Computed values

Q: What does transition-state theory on rev-vdW-DF2 on r²SCAN+rVV10 geometries give for one H2 molecule in low-density non-crystalline SiO2 (remark: not checked against measurements; the glass is a bond-switching model; may be far too high, as there is hardly a barrier; uncertain by an order of magnitude or more; a real film may be far more permeable; in some cells the top is approximate, as no saddle converged, or one of the path's saddles is unconfirmed, so the barrier may be too low)?
A: The dilute-gas permeability at 25 °C (log10 of the value in mol/(m s Pa), median of 5 cells) is -12.5, the dilute-gas permeability at 200 °C (log10 of the value in mol/(m s Pa), median of 5 cells) is -12.3, the dilute-gas permeability at 400 °C (log10 of the value in mol/(m s Pa), median of 5 cells) is -12.1 and the dilute-gas permeability at 900 °C (log10 of the value in mol/(m s Pa), median of 5 cells) is -11.9.